DFT results

AmCaBa₂O₆ (P2₁/c) | r2SCAN meta-GGA | E above hull: 0.0 meV/atom | cohesive energy: 5.44 eV atom⁻¹ | mass density: 6.76 g/cm³ | ΔE_f with SOC: -2.973 eV atom⁻¹
C₁₈H₁₃N₅ (P-1) | r²SCAN+rVV10 | formation enthalpy: 0.12 eV atom⁻¹
SrSe2F10 (C2/c) | r²SCAN+rVV10 | shear modulus: 14.9 GPa | Young's modulus of elasticity: 38.6 GPa | Poisson ratio (ν): 0.30 | mass density: 4.28 g/cm³ | K: 29.4 GPa | universal anisotropy: 1.4
AlPd₄Ca₂Si₃ (P-4m2) | r2SCAN meta-GGA | plasma frequency: 5.08 eV | rms Fermi velocity ⟨v_F²⟩^(1/2): 5.99 ×10⁵ m/s | ρ_0 × λ: 11.8 ×10⁻¹⁶ Ω m² | smallest intraband plasma frequency: 4.33 eV | maximum Drude plasma frequency: 5.42 eV | ρλ product along the best axis: 10.0 ×10⁻¹⁶ Ω m²